[HSE06] 4H-carborundum, vacant Si site, 4H polytype, charge -1, spin 3/2, on the hexagonal site of Si, about C3v symmetry, nucleus: Si with 4 C at 1.83 to 1.91 Å, 1.83 Å from the atom with the most spin, mean of 9 alike (remark: the isotropic part lacks core polarization): ²⁹Si HFC Axx (principal value of smallest magnitude) = 8.48 MHz, intermediate-magnitude principal value of the ²⁹Si hyperfine tensor = 9.04 MHz, largest-magnitude principal value of the ²⁹Si hyperfine tensor = 9.28 MHz
[HSE06] diamond cubic elemental silicon [No. 227], Ti on a lattice site, charge -1, spin 1/2, about D2d symmetry, nucleus: Si with 3 Si at 2.33 to 2.34 Å and 1 Ti at 2.50 Å, 2.5 Å from the atom with the most spin, mean of 4 alike (remark: sensitive to the k-mesh; the isotropic part lacks core polarization): ²⁹Si HFC Axx (principal value of smallest magnitude) = 33.9 MHz, intermediate-magnitude principal value of the ²⁹Si hyperfine tensor = 34.7 MHz, largest-magnitude principal value of the ²⁹Si hyperfine tensor = 38.8 MHz
[HSE06] β-trisilicon tetranitride, Fe interstitial, charge -2, spin 1, about Cs symmetry, nucleus: Si with 4 N at 1.71 to 1.79 Å and 1 Fe at 2.35 Å, 2.35 Å from the atom with the most spin (remark: the isotropic part lacks core polarization): ²⁹Si HFC Axx (principal value of smallest magnitude) = 4.38 MHz, intermediate-magnitude principal value of the ²⁹Si hyperfine tensor = 5.38 MHz, largest-magnitude principal value of the ²⁹Si hyperfine tensor = 5.87 MHz
[HSE06] sinoite (disilicon dinitride oxide), Si-site Ti, charge -2, spin 1, about C1 symmetry, nucleus: Si with 3 N at 1.64 to 1.75 Å and 1 O at 1.65 Å, 3.13 Å from the atom with the most spin (remark: this charge is never the stable one; the ground state is unsure; the isotropic part lacks core polarization): ²⁹Si HFC Axx (principal value of smallest magnitude) = -15.1 MHz, intermediate-magnitude principal value of the ²⁹Si hyperfine tensor = -16.2 MHz, largest-magnitude principal value of the ²⁹Si hyperfine tensor = -17.2 MHz
[HSE06] low quartz (silicon dioxide), H interstitial adjacent to the O self-interstitial, charge 0, spin 1/2, about C1 symmetry, nucleus: Si with 4 O at 1.60 to 1.61 Å, 2.9 Å from the atom with the most spin (remark: the isotropic part lacks core polarization): ²⁹Si HFC Axx (principal value of smallest magnitude) = 1.01 MHz, intermediate-magnitude principal value of the ²⁹Si hyperfine tensor = 2.57 MHz, largest-magnitude principal value of the ²⁹Si hyperfine tensor = 2.75 MHz